First-principles data

1. Pb2FeNbO6 [Fm-3m], +0.8% uniaxial strain along [110]: PBEsol (remark: not the ground state) magnetic moment per atom 0.5 μ_B/atom
2. O [#92], external pressure of 2 GPa: HSE06+D3(BJ) magnetic moment per atom 1.0 μ_B/atom
3. GdC2 [#15]: r2SCAN magnetic moment per atom 2.3 μ_B/atom
4. Pt4NiAg [#123], ferromagnetic configuration: AM05 magnetic moment per atom 0.2 μ_B/atom
5. NbFe2Pd8 [#12]: PBEsol magnetic moment per atom 0.6 μ_B/atom
6. Co6Pd2Sn3Sb [#25]: v2-sregTM magnetic moment per atom 0.5 μ_B/atom
7. Ba2MnMoO6 [#87], in the Sr2MnMoO6 lattice: HSE06 (remark: doubtful) magnetic moment per atom 0.1 μ_B/atom
8. Mn5Co2Ni5 [C2/m]: PBEsol (remark: doubtful) magnetic moment per atom 1.0 μ_B/atom
9. Cu4MnNiGe2S8 [Amm2]: HSE06 magnetic moment per atom 0.4 μ_B/atom
10. NdPd2Ge2 [#139]: r2SCAN magnetic moment per atom 0.7 μ_B/atom
11. Pd3Co3Ni [#42], in the Fe3Co3Ni lattice: r2SCAN magnetic moment per atom 1.0 μ_B/atom
12. VMnIrRh [#47]: N12 (remark: doubtful) magnetic moment per atom 0.4 μ_B/atom
13. Np2Te5 [#137]: r2SCAN magnetic moment per atom 1.0 μ_B/atom
14. Fe3Co3Ni [I4mm], +2.4% biaxial strain in the (110) plane: PBEsol magnetic moment per atom 1.8 μ_B/atom
15. Fe5Ni4Si3 [#44]: HISS magnetic moment per atom 1.4 μ_B/atom
16. NiOF3 [C2/m], -0.8% uniaxial strain along [010]: rVV10 magnetic moment per atom 0.4 μ_B/atom
17. Ir7Ni [#225], ε = +3% along [110], all other strain components zero: r2SCAN magnetic moment per atom 0.3 μ_B/atom
18. Fe6GaGe [#123]: rSCAN magnetic moment per atom 1.8 μ_B/atom
19. TaRuCoGa [P-43m]: PBEsol magnetic moment per atom 0.2 μ_B/atom
20. BaVCl6 [R-3], spins parallel: LDA magnetic moment per atom 0.1 μ_B/atom
21. Ni5Ge [#12], (100) in-plane biaxial strain of +2%: BEEF-vdW magnetic moment per atom 0.1 μ_B/atom
22. FeCo2S4 [#12]: HSE06 (remark: doubtful: the cell isn't fully relaxed) magnetic moment per atom 0.6 μ_B/atom
23. Fe2Co5 [R-3m], on the lattice of Ru2Co5: r2SCAN magnetic moment per atom 2.2 μ_B/atom
24. CoPt2Cu2Al [#42], external pressure of 12 GPa: r2SCAN (remark: doubtful: the cells may be in different spin or electronic states, so their differences needn't come from the stated change) magnetic moment per atom 0.3 μ_B/atom